* SrLaIr2Ge4 (Amm2), (010) surface, 11.0 Å film: v2-sregTM density of states within about 0.2 eV of the Fermi level 0.607 states/eV per atom
* Zr$_6$Ga$_2$Al(10$\bar{1}$0) surface (No. 189), 13.0 Å thick: HSEsol density of states within about 0.2 eV of the Fermi level 0.992 states/eV per atom